{"compound": "single B atom inserted into amorphous WSi₂", "system": "mean over sampled cells, zero-point vibrations neglected", "method": "DFT-r2SCAN", "remark": "not checked against measurements; for H in metallic glasses such barriers are mostly above the measured ones; a learned potential made the glass", "permeation activation energy per atom, from α-rhombohedral B [eV]": 1.85}
{"compound": "otherwise H-covered diamond(111)", "system": "reaction NH2* → NH* + H* (decomposition of an adsorbed fragment; the group's H moves to a surface C atom that is two bonds from its site) at two neighbouring top atoms (C-NH2 and bare C), 0.88 nm² cell", "method": "HSE06-D3(BJ)//r2SCAN+rVV10 with a ωB97M-V cluster correction", "remark": "not checked against measurements", "energy of reaction [eV]": 0.00}
{"compound": "CO adsorption on the bare tetragonal-phase SrTiO₃(001) slab, TiO₂ termination", "system": "non-dissociative adsorption, θ = 0.83 nm⁻²", "method": "r2SCAN+rVV10", "remark": "the gap nearly closes, so it's sensitive to the cell and method; the real surface's reconstruction is left out; a bond of the surface opens", "shortest O(adsorbate)-Ti(surface) bond length [Å]": 2.04, "shortest C(adsorbate)-O(surface) bond length [Å]": 1.25, "largest change in C-O bond length on adsorption [Å]": 0.152}
{"compound": "α-cristobalite SiO2(101) with 4.9 single silanols per nm²", "system": "band of the torsion of OH bonded to Si (mixed with the C-O stretch of O bonded to Al and C; the lower in wavenumber of 2 such; one mode per cell) at the reacting site after the step O-SiMe3* + AlMe2(OiPr) → O-AlMe(OiPr)* + SiMe4 (earlier: SiMe3(NMe2) binds at O-H and loses NMe2 as HNMe2), 1.6 nm² cell", "method": "r2SCAN+rVV10", "remark": "such values missed their lab check in r2SCAN+rVV10; the product may have lower forms", "ν̃_harm [cm-1]": 956}
{"compound": "amorphous InGaZnO₄ with a surface OH density of 6.9 nm⁻²", "system": "reaction O-H* + ZrCl4 → O-ZrCl3* + HCl (first ligand exchange), cell area 1.16 nm²", "method": "r2SCAN+rVV10", "remark": "not checked against measurements; one patch of a glass that a learned potential made", "energy of the separated products relative to the separated reactants for the best site identified [eV]": -1.39}
{"compound": "initially bare Ag(111), after adsorbing 4.6 H per nm²", "system": "0.86 nm² cell", "method": "r2SCAN+rVV10", "number of cleaved back bonds in the supercell": 0}
{"compound": "wurtzite GaN", "system": "Ca_Ga–Sn_Ga complex, lowest formation energy configuration for each q", "method": "DD-r2SCAN", "remark": "not checked against measurements", "lowest principal elastic dipole moment at charge 0 (positive sign: defect expands the lattice) [eV]": 18.1, "second-largest principal component of the elastic dipole tensor for charge state 0 (positive if the defect expands the lattice) [eV]": 24.3, "highest principal component of the elastic dipole tensor, P_max (charge state 0, positive for expansion of the host) [eV]": 24.6}
{"compound": "one extra Cd atom in porous carbon-doped silicon oxide (SiCOH) with two methyl groups for each three Si", "system": "q = +2 e, Fermi level in mid-gap, arithmetic mean over the global-minimum sites of the cells", "method": "PBEsol on r2SCAN geometries", "remark": "not checked against measurements; the glass is a bond-switching model", "formation energy in the Cd-rich limit (bulk Cd reference) [eV]": 3.84, "solution energy relative to a free cadmium atom [eV]": 2.64}
{"compound": "interstitial H atom near the interface of Si₃N₄ with GaN(11̄00)", "system": "5.8 Å into the GaN from interface 2, bonded to 1 Ga + 1 N at charge +1, bonded to 3 Ga at charge -1", "method": "DFT-r2SCAN", "remark": "one site in one model; shallow levels aren't counted", "preferred charge state in the p-type limit (Fermi level at the GaN VBM) [e]": 1, "stable charge state at the CBM of GaN [e]": -1}
{"compound": "F on As's site in free-standing monolayer arsenene (buckled honeycomb)", "method": "r2SCAN+rVV10+SOC", "remark": "the same atoms are lower as another defect; such values missed their lab check", "(0/−1) level relative to the valence band maximum [eV]": 1.47, "(0/−1) level's depth below the conduction band minimum [eV]": 0.33, "(0/-1) charge transition level relative to the vacuum level [eV]": -4.08}
{"compound": "CoSi2", "space_group": "Fm-3m", "system": "randomly placed Si vacancies, 12.1 per 100 lattice sites, or 18% of the Si sites, begun with parallel moments, atoms at rest, averaged over directions", "method": "PBEsol + Kubo-Greenwood", "remark": "the true value may be far higher, owing to localization; the lattice partly rebuilt itself on relaxing; a cell changed shape, which a film might not allow; not fully relaxed", "spin-up residual resistivity (spin parallel to the initial moments) [μΩ·cm]": 530, "spin-down residual resistivity (spin antiparallel to the initial moments) [μΩ·cm]": 530}
{"compound": "zinc-blende GaAs", "space_group": "F-43m", "system": "Tc on Ga's site, in its lowest form at each charge", "method": "DFT-HSE06", "defect relaxation volume for q = 0 [Å^3]": -2.2, "slope of the defect formation energy versus biaxial strain in the (001) plane (tensile positive) for charge state 0 [meV/%]": 12, "formation energy change per unit tensile strain under [110] uniaxial stress, defect charge 0 [meV/%]": 6}